Computed values

We ran r2SCAN on Ru in place of Cu at a Σ5 symmetric tilt grain boundary in FCC Cu (boundary plane (210), tilt axis [001]) (Ru boundary coverage Γ = 1/(0.14 nm²), extension normal to the boundary at 0 K with the in-plane lattice clamped, bicrystal with 30 sites, least width 3.6 Å and 12 Å between adjacent boundaries, its length with clean boundaries defining zero strain) and found that its most-elongated Cu-Cu bond distance at a strain of 0% is 2.42 angstrom and its radius of the largest cavity at a strain of 0%, from its centre to the nearest nucleus is 2.0 angstrom.